HSEsol gives HfB12 in Fm-3m a density of states within about 0.4 eV of the Fermi level of 0.083 states/eV per atom.

optPBE-vdW predicts that a tantalum-for-vanadium substitution in tetragonal GeSi5VW2 in I4mm (1 in 4) has a density of states within about 0.4 eV of the Fermi level of 0.249 states/eV per atom.

PBEsol predicts that Y substituting for Pr in PrPd3S4 in Pm-3n (1 in 4) (remark: doubtful) has a density of states within about 0.4 eV of the Fermi level of 0.697 states/eV per atom.

PBEsol predicts that a neutral carbon vacancy (next to 6 Ti) in cubic C4TaTi3 in Pm-3m (32-atom cell) has a density of states within about 0.4 eV of the Fermi level of 0.280 states/eV per atom.

OFR2 predicts that a neutral Pt vacancy in CaLa2Pt2 in P4/mbm (30-atom cell) has a density of states within about 0.4 eV of the Fermi level of 0.879 states/eV per atom.

HSE06 gives Ir substituting for Co in ZrCoNiSn in F-43m (1 in 8) a density of states within about 0.4 eV of the Fermi level of 0.633 states/eV per atom.

PBEsol predicts that cubic EuHg in Pm-3m has a density of states within about 0.4 eV of the Fermi level of 2.997 states/eV per atom, a spin polarisation near the Fermi level of 80.60 % and a largest spin moment on one atom of 6.845 μB.

r2SCAN+rVV10 predicts that Fe substituting for Cr in CrMnAl in I4mm (1 in 9) has a density of states within about 0.4 eV of the Fermi level of 0.636 states/eV per atom.

HSEsol gives monoclinic Fe8Hf3In2Zr3 in Cm a density of states within about 0.4 eV of the Fermi level of 0.397 states/eV per atom and an energy of mixing from Hf3Fe4In and Zr3Fe4In in the R-3m structure of -7.562 meV/atom.

r²SCAN gives a chlorine-for-sulfur substitution in monoclinic As2SSc4Se in P2/m (1 in 4) a density of states within about 0.4 eV of the Fermi level of 0.429 states/eV per atom.

PBEsol gives Sc substituting for Ca in Ca2MgPd3Sb4 in P-4m2 (1 in 8) a density of states within about 0.4 eV of the Fermi level of 0.341 states/eV per atom.

PBEsol gives trigonal CsF6HgNa in P312 a density of states within about 0.4 eV of the Fermi level of 0.620 states/eV per atom.

LDA predicts that orthorhombic Si4TiZr in Pmma has a density of states within about 0.4 eV of the Fermi level of 0.297 states/eV per atom.

HSE06 gives a bismuth-for-silicon substitution in tetragonal Al4PtSi in P4/mmm (1 in 4) a density of states within about 0.4 eV of the Fermi level of 0.232 states/eV per atom.

PBEsol gives B substituting for C in W2Cr2CN3 in P-6m2 (1 in 4) a density of states within about 0.4 eV of the Fermi level of 0.521 states/eV per atom.

r2SCAN+rVV10 gives tetragonal La2Ni4PdSb3 in P-4m2 a density of states within about 0.4 eV of the Fermi level of 0.656 states/eV per atom.